First-principles data

crystal	case	method	remark	result
reaction Ir(CH2CHCHCH2)(Cp)* → Ir(Cp)* + CH2CHCHCH2* on Ir(211) precovered with 1.6 (Cp) per nm²	1.82 nm² cell	r²SCAN+rVV10//rev-vdW-DF2	the same calculation in rev-vdW-DF2 missed its lab check on clean surfaces' barriers; the barrier may be too high, as the path starts above the reactants' lowest state	activation energy from the adsorbed reactant 0.75 eV; transition-state level on the energy profile, with the gas-phase reactant as zero -3.55 eV; ΔETS relative to the clean surface (gas-phase reference for both) 1.39 eV
surface reaction (CH3)2NNH2* → N(CH3)2* + NH2* on Ru(0001) precovered with 1.9 (Cp)/nm²	1.59 nm² cell	RPBE//rev-vdW-DF2	the reactant is unbound in this method, so this means little	activation energy from the adsorbed reactant 0.42 eV
CH3CH(CH3)OH(a) → CH3C(CH3)OH(a) + H(a) on the Mo(110) surface with a preadsorbed oxygen density of 10.7 atoms/nm²	1.12 nm² cell	rev-vdW-DF2	this method missed its lab check on clean surfaces' barriers; the layer has a lower arrangement that the search missed	activation energy from the adsorbed reactant 1.38 eV; ΔETS relative to the clean surface (gas-phase reference for both) 0.19 eV
CCF2* → CF2* + C* on Rh(100)	-	RPBE//rev-vdW-DF2	-	activation energy from the adsorbed reactant 0.96 eV